Calculated properties

a-In–Ga–Zn–O with cation ratio In:Ga:Zn = 4:1:1, O atom (bonded to 2 In and 1 Ga; 3.33 Å from the defect) at an O vacancy (charge +2; the missing O was bonded to 3 In and 1 Ga; nearest metals Ga at 2.3 Å, In at 2.6 Å, In at 2.6 Å, In at 2.6 Å and Zn at 2.7 Å) by LAK on r²SCAN geometries (remark: such values missed their lab check; a learned potential made the glass) → C_Q (e²qQ/h) of ¹⁷O 4.14 MHz
amorphous Ga-Zn mixed oxide with a molar Ga-to-Zn ratio of 1:2, O atom (bonded to 1 Ga and 3 Zn at 1.84 to 2.09 Å) (the lower in coupling of 2 such), non-defective cell, melt-quench realization 5 by DFT (r2SCAN) (remark: such values missed their lab check; a learned potential made the glass) → C_Q (e²qQ/h) of ¹⁷O -2.82 MHz, quadrupolar asymmetry parameter η<sub>Q</sub> 0.29